{"formula": "CaF2", "sg": "Fm-3m", "case": "Bi on Ca's site", "xc": "HSE06 hybrid DFT", "Bi–F nearest-neighbour bond length for charge +3 [angstrom]": 2.11, "distance of the Bi atom from the lattice site, charge +3 [angstrom]": 0.00, "Bi–F nearest-neighbour bond length for charge +2 [angstrom]": 2.22, "distance of the Bi atom from the lattice site, charge +2 [angstrom]": 0.00, "Bi–F nearest-neighbour bond length for charge -1 [angstrom]": 2.25, "distance of the Bi atom from the lattice site, charge -1 [angstrom]": 0.53}